First-principles data

orthorhombic Cd5ZnP2BiAs (space group Amm2) (+1.5% (001) biaxial strain) was studied in GGA-PBEsol, where its computed band gap equals 0.00 eV.

Hf3ZrTiN5 (space group Imm2) (+6.75% shear strain between [010] and [100]) was studied in GGA-PBE, where its computed band gap equals 0.00 eV.